{"compound": "AgNiO2", "space_group": "C2/m", "system": "(100) surface, 5.2 Å film", "method": "r2SCAN+rVV10", "magnetic moment [μB/atom]": 0.25}
{"compound": "TaNb4W5", "space_group": "P4/mmm", "system": "neutral niobium antisite on the tungsten site (site 2 of 3), 40-atom supercell, referenced to the pure elements", "method": "MACE-MPA-0 (machine-learned potential)", "E_f [eV]": 0.19}
{"compound": "Zr4SnSe5Te5", "space_group": "P3m1", "method": "DFT-r2SCAN", "electronic DOS in a window of about ±0.4 eV centered on the Fermi energy [states/eV per atom]": 0.206}
{"compound": "Hf5ZnSb3", "space_group": "P63/mcm", "system": "indium on the antimony site, 8.33% In-doped", "method": "DFT-PBEsol", "electronic DOS in a window of about ±0.4 eV centered on the Fermi energy [states/eV per atom]": 0.487}
{"compound": "Ag3TeSe3Br", "space_group": "R3m", "system": "antimony on the selenium site, substitution level 1/12", "method": "TM", "total magnetic moment per cell [μB]": 1, "largest single-site spin moment (m_max) [μB]": 0.250}
{"compound": "BaSrNi4Zn6", "space_group": "Amm2", "method": "SevenNet-l3i5 (machine-learned potential)", "B0 [GPa]": 75}
{"compound": "ZrReS4", "space_group": "C2/m", "method": "r2SCAN+rVV10", "atomic volume [Å3/atom]": 20.1}
{"compound": "HfZrCl4Br4", "space_group": "P2", "method": "DFT-r2SCAN", "remark": "doubtful", "electron effective mass [m0]": 3.87}
{"compound": "Sc2HfZr4Ti", "space_group": "P4/mmm", "method": "BEEF-vdW", "electronic DOS in a window of about ±0.4 eV centered on the Fermi energy [states/eV per atom]": 1.525}
{"compound": "CaTiSb2", "space_group": "R-3m", "system": "zirconium on the titanium site, substitution level 1/7", "method": "HISS", "electronic DOS in a window of about ±0.4 eV centered on the Fermi energy [states/eV per atom]": 0.191}
{"compound": "Pd5Au", "space_group": "C2/m", "system": "(010) face, 16.6 Å thick layer", "method": "DFT-HSE06", "E_vac − EF [eV]": 4.75}
{"compound": "CdZnS2", "space_group": "I-4m2", "system": "indium on the zinc site, substitution level 1/8", "method": "DFT-r2SCAN", "substitutional energy [eV]": 1.32}
{"compound": "SrPdCuGe2", "space_group": "I-4m2", "system": "(100) surface, 6.5 Å film", "method": "DFT (LDA)", "E_vac − EF [eV]": 3.96}
{"compound": "Hf2TiCrC4", "space_group": "C2/m", "method": "DFT-PBEsol", "enthalpy of formation [eV atom⁻¹]": -0.63}
{"compound": "YHfIr2", "space_group": "P4/mmm", "system": "(110) face, 6.8 Å thick layer", "method": "DFT-r2SCAN", "electronic DOS in a window of about ±0.2 eV centered on the Fermi energy [states/eV per atom]": 0.523}
{"compound": "Co3ZnC", "space_group": "R-3m", "system": "indium on the zinc site, substitution level 1/7", "method": "BEEF-vdW", "electronic DOS in a window of about ±0.4 eV centered on the Fermi energy [states/eV per atom]": 0.937, "spin polarization near the Fermi level [%]": -26.22, "total magnetic moment per cell [μB]": 6.869, "largest single-site spin moment (m_max) [μB]": 0.427}
{"compound": "Ti4Fe", "space_group": "I4/m", "system": "(100) surface, 14.1 Å film", "method": "PET-OMat-S (machine-learned potential)", "surface energy σ [J/m^2]": 2.02}
{"compound": "Sr2ScIr4Ge3", "space_group": "P-4m2", "system": "Al substituting for Ge (4-fold site), 1 in 12", "method": "PET-OMat-S (machine-learned potential)", "substitutional energy [eV]": -0.28}
{"compound": "Ca3Zn2Si4", "space_group": "C2/m", "system": "(010) surface, 4.1 Å film", "method": "DFT-r2SCAN", "calculated energy band gap [eV]": 0.00}
{"compound": "ZnGeO3", "space_group": "Pnma", "system": "silicon on the zinc site, substitution level 1/8", "method": "PBEsol+D3(BJ)", "remark": "doubtful: the moment doesn't fit the electron count, so bands are partly filled on this k-mesh", "total magnetic moment per cell [μB]": 0.667, "largest single-site spin moment (m_max) [μB]": 0.479}
{"compound": "Zr6CI12", "space_group": "R-3", "system": "tellurium on the iodine site (3-fold site), substitution level 1/24", "method": "DFT (LDA)", "remark": "doubtful: it includes the strain energy of another functional's geometry", "substitutional energy [eV]": 0.69}
{"compound": "Hf2SeTe3", "space_group": "P-3m1", "system": "neutral interstitial lithium atom, 36-atom supercell, referenced to the pure elements", "method": "optB88-vdW", "remark": "doubtful: it includes the strain energy of another functional's geometry", "E_f [eV]": -1.26}
{"compound": "double perovskite MgLa2GeO6", "system": "tin on the magnesium site, substitution level 1/4", "method": "DD-r2SCANH", "remark": "doubtful", "calculated largest gap near EF [eV]": 3.385}
{"compound": "Na2LaSbTe2S2", "space_group": "P2/m", "method": "DFT-r2SCAN", "B0 [GPa]": 33}